Simulation summary

hexagonal LiSrP [P-62m] / PBE / orientationally averaged effective hole mass (harmonic average) 0.292 m0
triclinic SnSiGeO6 [P1], +0.8% biaxial strain in the (010) plane / LDA (remark: doubtful) / orientationally averaged effective hole mass (harmonic average) 3.717 m0
monoclinic Y3Sc2InN6 [P2/m], -0.75% uniaxial strain along [100] / PBE / orientationally averaged effective hole mass (harmonic average) 0.483 m0 / strain energy 0.694 meV/atom / uniaxial stress (tension positive) -2.142 GPa
tetragonal In5AlP6 [P-4m2], at 6 GPa / vdW-DF (remark: doubtful: the result may owe much to the strain of another method's geometry) / orientationally averaged effective hole mass (harmonic average) 0.235 m0
scheelite ThGeO4, +0.75% biaxial strain in the (001) plane / r²SCAN (remark: doubtful) / orientationally averaged effective hole mass (harmonic average) 1.700 m0
cubic Bi2Sn2O7 / LAK / orientationally averaged effective hole mass (harmonic average) 3.517 m0
hexagonal AlB7N8 [P-6m2], at 6 GPa / PBE+D3(BJ) / orientationally averaged effective hole mass (harmonic average) 1.361 m0
HgZn3S4 [P3m1], -1.5% biaxial strain in the (0001) plane / LDA / orientationally averaged effective hole mass (harmonic average) 0.342 m0
orthorhombic GaAl2N3 [C222], +3% biaxial strain in the (100) plane / LDA / orientationally averaged effective hole mass (harmonic average) 0.560 m0
hexagonal Al2SeS [P-6m2] / PBE+D3(BJ) / orientationally averaged effective hole mass (harmonic average) 0.513 m0 / Hill shear modulus 19.74 GPa / E_Hill 49.18 GPa / C11 101.8 GPa / C12 27.51 GPa
Ruddlesden-Popper Sr2SnO4 [I4/mmm], +1% biaxial strain in the (001) plane / PBEsol+D3 / orientationally averaged effective hole mass (harmonic average) 1.317 m0
Sn2BiNbO6 [Amm2] / WC (remark: doubtful) / orientationally averaged effective hole mass (harmonic average) 0.789 m0
tetragonal BeSeO4 [I-4], on the lattice of BeSO4 / LDA (remark: doubtful) / orientationally averaged effective hole mass (harmonic average) 2.481 m0
monoclinic Ca3Al2N4 [C2/c] / GLLB-SC / orientationally averaged effective hole mass (harmonic average) 0.916 m0
Cd4Se3Te [Cm], +3.38% shear strain between [010] and [100] / SCAN / orientationally averaged effective hole mass (harmonic average) 0.206 m0
GeSiO4 [Cmmm], at 8 GPa / PBEsol / orientationally averaged effective hole mass (harmonic average) 1.250 m0
monoclinic LaTa3O9 [C2/m], +2% uniaxial strain along [010] / r²SCAN (remark: doubtful) / orientationally averaged effective hole mass (harmonic average) 1.655 m0
monoclinic W5S6Se4 [Cm] / r2SCAN+D3(BJ) / orientationally averaged effective hole mass (harmonic average) 0.715 m0
LaYGa2O6 [I-42m] / r2SCAN+rVV10 / orientationally averaged effective hole mass (harmonic average) 0.863 m0
rhombohedral ZnSiN2 [R3m] / MS2 / orientationally averaged effective hole mass (harmonic average) 0.598 m0
gamma-CuI [F-43m], -1% biaxial strain in the (111) plane / RPBE+U / orientationally averaged effective hole mass (harmonic average) 0.523 m0 / strain energy 1.199 meV/atom / mean in-plane normal stress in the tension-positive convention -0.579 GPa; vs experiment: unstrained CuI (γ, F-43m): hole mass 1.4 m_e
GaAl4P3As2 [Imm2], +3% biaxial strain in the (001) plane / PBE / orientationally averaged effective hole mass (harmonic average) 0.254 m0 / strain energy 13.70 meV/atom / mean in-plane normal stress in the tension-positive convention 3.266 GPa
tetragonal KScHf2O6 [P4/mmm] / r²SCAN / orientationally averaged effective hole mass (harmonic average) 1.293 m0
CuPt-ordered GaAlAs2 [R3m] / WC / orientationally averaged effective hole mass (harmonic average) 0.168 m0
tetragonal Pb2ZnBr6 [I4/mmm] / rVV10 / orientationally averaged effective hole mass (harmonic average) 1.022 m0
orthorhombic IrHf2NbO8 [Cmm2], -2.4% uniaxial strain along [100] / LDA / orientationally averaged effective hole mass (harmonic average) 1.339 m0 / strain energy 9.973 meV/atom / uniaxial stress (tension positive) -11.27 GPa
CdSeMoO6, two-dimensional crystal / rSCAN / orientationally averaged effective hole mass (harmonic average) 2.460 m0
trigonal ZrSn4S8Se2 [P3m1], +0.5% biaxial strain in the (0001) plane / LDA / orientationally averaged effective hole mass (harmonic average) 0.806 m0
orthorhombic Ba2ScTaO6 [Pmm2], +3% uniaxial strain along [100], other dimensions held / PBEsol (remark: doubtful) / orientationally averaged effective hole mass (harmonic average) 1.657 m0
tetragonal Na2HgI4 [I-4] / r²SCAN / orientationally averaged effective hole mass (harmonic average) 0.999 m0
rhombohedral Li6SbBi [R-3m], +1% biaxial strain in the (0001) plane / RPBE / orientationally averaged effective hole mass (harmonic average) 0.218 m0
rhombohedral Li2TaNbO6 [R3], at 1.5 GPa / LDA (remark: doubtful) / orientationally averaged effective hole mass (harmonic average) 3.123 m0